DFT results

[HISS] MoN₂Zn in P6₃/mmc, no. 194, (112̄0) face, 4.3 Å thin film: ionization energy = 4.89 eV
[BEEF-vdW] S₃Sr, (100)-cut slab, approximately 13 Å thick, with Se on the outermost S sites: ionization energy = 5.69 eV